When Pd on Al's site in α-Al2O3 [R-3c] (charge -1, spin 1, about C3 symmetry, nucleus: Al with 6 O at 1.89 to 1.95 Å, 2.68 Å from the atom with the most spin) is calculated with r2SCAN on HSE06 geometries (remark: the isotropic part lacks core polarization), the isotropic ²⁷Al hyperfine coupling a is -3.29 MHz and the axial ²⁷Al hyperfine coupling b (A∥ = a + 2b) is 0.71 MHz.
When a P–vacancy defect pair (P_N–V_Ga) in wurtzite gallium nitride (net spin 1 μB at charge -2 and 0 μB at charge -3) is calculated with HISS (remark: the same atoms are lower as another defect), the mass-weighted displacement ΔQ between the charge states (-2/-3) is 1.85 amu^½ Å and the largest displacement of an atom between the charge states (-2/-3) is 0.16 Å.
We ran PBE0-D3(BJ)/SMD//B3LYP-D4 on the wet-etch step in which aqueous HF2⁻ breaks the Si-Ge bond of the SiGe cluster model Si(OH)3-Ge(SiH3)3 (3 further explicit waters, etchant at 1 mol/L, associative path) (remark: this method missed its lab check) and found that its Gibbs energy of the reactant complex relative to the separated reactants (25 °C) is 7.3 kJ/mol, its Gibbs energy of the first transition state relative to the separated reactants (Si-F forms and H transfer, 25 °C) is 51.7 kJ/mol, its Gibbs energy of the first intermediate relative to the separated reactants (adduct, 25 °C) is 28.3 kJ/mol, its Gibbs energy of the second intermediate relative to the separated reactants (with the bond broken and a new group on the center, 25 °C) is -17.0 kJ/mol, its Gibbs energy of the third transition state relative to the separated reactants (H transfer, 25 °C) is 7.8 kJ/mol and its Gibbs energy of the product complex relative to the separated reactants (25 °C) is -71.2 kJ/mol.
When the water-induced splitting of the Si–N linkage of Si(OH)3-NHSiH3 (a molecular model of silicon nitride) in aqueous media (no further explicit waters, etchant at 1 mol/L, direct path with no adduct) is calculated with DLPNO-CCSD(T)/CBS//B3LYP-D4 plus ωB97M-V/SMD solvation (remark: this method missed its lab check; ωB97M-V's Si-N barriers are far below those from measured etch rates), the Gibbs energy barrier at 25 °C (largest rise from the reactants or any minimum reached first) is 131.4 kJ/mol and the log10 of the Eyring rate per bond in s⁻¹ (25 °C, in pure water) is -10.2.
When a F–P defect pair (F_O–P_Si) in hafnium silicate (HfSiO4) [I4_1/amd] (charge 0) is calculated with r²SCAN (remark: such values missed their lab check), the initial-state O 1s binding-energy shift from the perfect crystal (one atom 1.5 Å from the defect's centre) is 0.76 eV, the initial-state O 1s binding-energy shift from the perfect crystal (mean over 2 atoms 1.8 Å from the defect's centre) is 0.47 eV, the initial-state O 1s binding-energy shift from the perfect crystal (mean over 2 atoms 3.1 Å from the defect's centre) is 0.01 eV, the initial-state O 1s binding-energy shift from the perfect crystal (mean over 2 atoms 3.5 Å from the defect's centre) is 0.01 eV, the initial-state Si 2p binding-energy shift from the perfect crystal (one atom 3.6 Å from the defect's centre) is -0.01 eV and the initial-state O 1s binding-energy shift from the perfect crystal (one atom 3.7 Å from the defect's centre) is -0.16 eV.
When a surface O atom (bonded to H and 2 Zr; 0.1 Å above the adsorbate-free surface's top heavy atom) beside reacted CF3COOH (split into C2F3O2 (on Zr) and H (on O)) on bare monoclinic ZrO2(-111) (coverage 0.75 per nm²) is calculated with r2SCAN ΔSCF on r2SCAN+rVV10 geometries (remark: its lab check passed, but had no case like this; other products may be lower), the core-level O 1s binding energy (from the vacuum level of the adsorbate-free surface, calibrated to one measured line) is 536.79 eV, the core-level O 1s binding-energy shift (relative to the substrate's own line) is 1.64 eV, the initial-state part of the O 1s shift (relative to the substrate's own line) is 0.41 eV and the final-state (screening) part of the O 1s shift (relative to the substrate's own line) is 1.23 eV.
We ran LDA on an antiparallel MgBr2/GaSe heterobilayer with AbbA CbA stacking (MgBr2 on top) (sites lettered from the bottom, anions in capitals, strained to a common lattice) (remark: not checked against measurements) and found that its energy relative to AbbA BaC stacking is -0.16 meV per unit cell, its interlayer spacing between the facing atomic planes is 3.139 Å, its electrostatic potential step (vacuum above minus below) is 147.4 mV, its interlayer shear mode of rigid layers is 14.4 cm-1 and its interlayer breathing mode of rigid layers is 27.6 cm-1.
We ran HSE06-D3(BJ)//r2SCAN+rVV10 on the etch step (*Si)2(*SiF)SiF + F(g) → (*Si)2SiF2 + *SiF• (F• breaking the Si-Si dimer bond; biaxially strained by -2%) on silicon (100) surface in the 2×1 reconstruction with one fluorine atom at each end of every dimer (1.14 nm² cell) (remark: not checked against measurements) and found that its reaction energy (from the separated reactants to the product) is -3.77 eV.